crystal	space group	system	functional	lattice contribution to the thermal conductivity along a within one grain of size 100 nm [W m-1 K-1]	b-axis κ_ph within one 100 nm crystallite [W m-1 K-1]	κ_L ∥ c (within one 100 nm grain) [W m-1 K-1]
NaBa3TaS6	R-3c	at 600 K	r2SCAN+rVV10	0.81	0.81	0.78